Simulation summary

We ran HSE06 on r2SCAN geometries on an O atom (bonded to 2 Ga and 1 Zn; 2.84 Å from the defect) at an O vacancy with two H 3.4 and 5.8 Å away (charge +2; as one H on metal and a hydroxyl; the missing O was bonded to 2 Ga and 1 Zn; the metals nearest to the vacant site are Ga at 1.7 Å, Ga at 2.0 Å, Zn at 2.2 Å, Ga at 3.3 Å and Zn at 3.4 Å) in amorphous Ga-Zn oxide (Ga:Zn = 2:1) (remark: such values missed their lab check; a learned potential made the glass; includes a lasting rearrangement of the glass) and found that its ¹⁷O C_Q is 6.03 MHz.